* Ti₅Si₃ [#193], interstitial He atom, most stable site, He next to 3 Ti: r²SCAN shortest He-Ti interatomic distance 1.94 Å, d(He–nearest ideal Ti site) 1.86 Å